DFT results

r²SCAN+D3(BJ) predicts that Mo2SSe3 (space group P2/m) has a V/N of 19.8 A^3/atom.
MACE-MPA-0+D3(BJ) (machine-learned potential) predicts that SnSiO4 (space group C2) has a V/N of 17.7 A^3/atom.
PBE gives Li2SnWO6 (space group R3) a V/N of 10.7 A^3/atom.
LDA gives Pb2SeTe (space group P4mm) (+1% uniaxial strain along [001]) a V/N of 30.4 A^3/atom.